Simulation summary

formula & case & method & remark & calculated doping-induced band gap change between the host-like band edges [eV] \\
\hline
3C-SiC:Ti (F-43m, [Ti] = 3.0×10²¹ cm⁻³, 6.25% of Si sites) & periodic array of neutral dopants, at the undoped r2SCAN lattice, no spin-orbit coupling & HSE06 on r²SCAN geometries & this method missed its lab check & 0.221 \\
Sn-doped 2H-MoSe$_{2}$ (P63/mmc) with 4.17% of Mo sites substituted (6.7×10²⁰ cm⁻³) & bulk layered crystal, periodic array of neutral dopants, at the undoped r2SCAN+rVV10 lattice, no spin-orbit coupling & TASK on r²SCAN+rVV10 geometries & not checked against measurements & 0.063 \\
BP (F-43m) with Ge on 1.56% of the P sites (6.7×10²⁰ cm⁻³) & periodic array of neutral dopants, at the undoped r2SCAN lattice, no spin-orbit coupling & LAK on r²SCAN geometries & the same calculation in HSE06 missed its lab check & -0.105 \\
β-Ga2O3 (C2/m) with Mn on 8.33% of the Ga sites (3.2×10²¹ cm⁻³) & periodic array of neutral dopants, site beside 6 O, at the undoped r2SCAN lattice, site symmetry m, no spin-orbit coupling & DFT (r2SCAN) & not checked against measurements; another form is close in energy, and other methods may prefer it; other states lie between the host-like edges & 0.202 \\
Sn-doped GaN (P63mc, 1.39% of N sites substituted, 6.1×10²⁰ cm⁻³) & periodic array of neutral dopants, at the undoped r2SCAN lattice, no spin-orbit coupling & LAK on r²SCAN geometries & not checked against measurements & 0.092 \\
ZnSe (F-43m) with Li on 3.12% of the Zn sites (6.9×10²⁰ cm⁻³) & periodic array of neutral dopants, at the undoped r2SCAN lattice, no spin-orbit coupling & TASK on r²SCAN geometries & the same calculation in HSE06 missed its lab check & 0.057 \\
Ge-substituted BP (F-43m, B-site dopant fraction 6.25%, dopant concentration 2.7×10²¹ cm⁻³) & periodic array of neutral dopants, at the undoped r2SCAN lattice, no spin-orbit coupling & TASK on r²SCAN geometries & the same calculation in HSE06 missed its lab check & -0.208 \\
Zn-substituted SiGe (F-43m, Ge-site dopant fraction 6.25%, dopant concentration 1.5×10²¹ cm⁻³) & ordered alloy, periodic array of neutral dopants, at the undoped r2SCAN lattice, no spin-orbit coupling & TASK on r²SCAN geometries & the same calculation in HSE06 missed its lab check & -0.242 \\
tellurium-doped AlSb (F-43m) with a dopant concentration of 2.7×10²⁰ atoms/cm³ (1.56% of the antimony replaced) & periodic array of neutral dopants, at the undoped r2SCAN+rVV10 lattice, no spin-orbit coupling & TASK on r²SCAN geometries & the same calculation in HSE06 missed its lab check & -0.026 \\
cubic BN (F-43m) with O/(O+N) = 3.12% (2.7×10²¹ cm⁻³) & periodic array of neutral dopants, at the undoped r2SCAN lattice, no spin-orbit coupling & HSE06 on r²SCAN geometries & this method missed its lab check & -0.093 \\
sodium-doped CdTe (F-43m) with a dopant concentration of 9.0×10²⁰ atoms/cm³ (6.25% of the cadmium replaced) & periodic array of neutral dopants, at the undoped r2SCAN+rVV10 lattice, no spin-orbit coupling & LAK on r²SCAN geometries & the same calculation in HSE06 missed its lab check & 0.117 \\
Ru-doped 2H-WSe$_{2}$ (P63/mmc) with 4.17% of W sites substituted (6.7×10²⁰ cm⁻³) & bulk layered crystal, periodic array of neutral dopants, at the undoped r2SCAN+rVV10 lattice, site symmetry mm2, no spin-orbit coupling & LAK on r²SCAN+rVV10 geometries & not checked against measurements; another form is close in energy, and other methods may prefer it; other states lie between the host-like edges & 0.047 \\
substitutionally Mo-doped Zn$_{2}$SnO$_{4}$ (P$_{4122}$) (12.5% of Sn sites, 1.5×10²¹ cm⁻³) & periodic array of neutral dopants, at the undoped r2SCAN lattice, no spin-orbit coupling & TASK on r²SCAN geometries & not checked against measurements; other states lie between the host-like edges & 0.180 \\
2H-CdSe (P6₃mc) doped with In at 6.25% of the Cd sites (1.1×10²¹ In per cm³) & periodic array of neutral dopants, at the undoped r2SCAN+rVV10 lattice, no spin-orbit coupling & DFT (r2SCAN) & the same calculation in HSE06 missed its lab check & -0.166 \\